First-principles data

aqueous-phase [SnCl2(H2O)2], seesaw, singlet | ωB97M-V/SMD//B3LYP-D4 with no outer waters | lowest Wiberg bond order from Sn to Cl: 0.67 | highest Wiberg bond order from Sn to Cl: 0.68 | Wiberg bond order from Sn to water: 0.20
aqueous-phase [SnCl3(OH)2(H2O)]−, octahedral, singlet | ωB97M-V/SMD//B3LYP-D4 with no outer waters | lowest Wiberg bond order from Sn to Cl: 0.60 | highest Wiberg bond order from Sn to Cl: 0.62 | Wiberg bond order from Sn to hydroxide: 0.58 | Wiberg bond order from Sn to water: 0.23